Computed values

UNiSb [P63/mmc]
functional: PBEsol
spin polarization near the Fermi level: 22.37 %
G$_{H}$: 32.29 GPa
aggregate Young's modulus Y (VRH): 89.24 GPa
elastic stiffness c11: 161.9 GPa
elastic stiffness c12: 147.0 GPa
elastic stiffness c13: 88.35 GPa

MnSiN$_{2}$ [P6$_{3}$/mmc, #194], fixed MnCN$_{2}$ cell
functional: MS2
remark: doubtful
spin polarization near the Fermi level: -14.30 %

Mn3AlTe6 [Pm], at 1.5 GPa
functional: PBEsol
remark: doubtful
spin polarization near the Fermi level: 0.97 %

EuZnIn [Imm2], +1.6% biaxial strain in the (001) plane
functional: PBEsol
spin polarization near the Fermi level: 70.42 %
largest atomic spin magnetic moment: 6.826 Bohr magnetons
ΔE vs. the undeformed cell: 3.300 meV/atom
mean in-plane stress (negative in compression): 1.330 GPa